HSE06 gives interstitial Ir in baddeleyite-type HfO₂ (charge 0, spin 1/2, about C1 symmetry, nucleus: Hf with 7 O at 2.11 to 2.25 Å and 1 Ir at 2.51 Å, 2.51 Å from the atom with the most spin) (remark: this charge is never the stable one) a Voronoi spin population of the atom of -0.013 electrons, a Np↑ − Np↓ in the atom's PAW sphere of -0.001 electrons and a d-projected spin magnetization within the atom's PAW sphere of -0.009 electrons.
r²SCAN predicts that Pt substituting for Dy in Dy₂O₃ (Ia3̄, cubic) (Wyckoff position 24d, coordinated by 6 O at an average distance of 2.28 Å) has a Q_Bader(Pt), q = +3 of 1.87 e, a Q_Bader(Pt), q = +2 of 1.72 e, a Q_Bader(Pt), q = +1 of 1.51 e, a Q_Bader(Pt), q = 0 of 1.17 e, a Q_Bader(Pt), q = -1 of 0.73 e and a Q_Bader(Pt), q = -3 of -0.19 e.
ωB97M-V/SMD//B3LYP-D4 gives the wet-etch step cleaving the Si-H bond of SiH(GeH₃)₂-H (SiGe cluster model) with F⁻ and NH₄⁺ in water (associative reaction path, 1 M etchant as a preformed complex, 3 added explicit waters) (remark: this method missed its lab check) a ΔE‡_elec(gas) contribution to ΔG‡ (25 °C) of -9.0 kJ/mol, a continuum solvation contribution to the Gibbs energy of activation at 25 °C of 62.9 kJ/mol, a ZPE part of the Gibbs barrier (25 °C) of -4.2 kJ/mol, a thermal enthalpy term ΔH‡_therm of the Gibbs energy of activation at 25 °C of 2.6 kJ/mol and a contribution of the entropy of activation to ΔG‡ at 25 °C (−TΔS‡) of 46.4 kJ/mol.
optB86b-vdW on r2SCAN geometries gives Sc substituting for Al in RuAl (Pm3̄m, cubic) (Δμi ≤ 0 and vacancy E_f ≥ 0 as the only bounds on the rich limits, no limits from other compounds) (remark: not checked against measurements) a Sc impurity formation energy in the Ru-rich limit, referenced to bulk Sc of -1.05 eV and a Sc impurity formation energy in the Al-rich limit, referenced to bulk Sc of 0.20 eV.